First-principles data

When the Zr2Al3 (110) surface (space group P4/m) (18.7 Å thick layer) is calculated with DFT-r2SCAN, the mean nearest-neighbor separation is 2.841 Å, the slab thickness d between the centres of the outermost atoms is 17.70 Å and the minimum atomic pair distance r_min is 2.726 Å.
When the Nb2Mo (001) surface (space group I4/mmm) (4.9 Å thick layer) is calculated with DFT-r2SCAN, the mean nearest-neighbor separation is 2.693 Å, the slab thickness d between the centres of the outermost atoms is 2.846 Å and the minimum atomic pair distance r_min is 2.693 Å.
When the KAg2VO4 (100) surface (space group I-42m) (8.7 Å thick layer) is calculated with DFT-HSE06, the mean nearest-neighbor separation is 1.983 Å, the slab thickness d between the centres of the outermost atoms is 7.652 Å and the minimum atomic pair distance r_min is 1.689 Å.
We ran DFT-PBEsol on the Ti2Co7 (001) surface (space group Fmmm) (11.6 Å thick layer) and found that its mean nearest-neighbor separation is 2.345 Å, its slab thickness d between the centres of the outermost atoms is 9.791 Å and its minimum atomic pair distance r_min is 2.192 Å.